First-principles data

Ge4La2Mn2NiPd in C222
functional: LDA
remark: doubtful: it includes the strain energy of another functional's geometry
ΔE_mix vs. I-4m2 LaPdMnGe2 and I-4m2 LaNiMnGe2: -4.485 meV atom⁻¹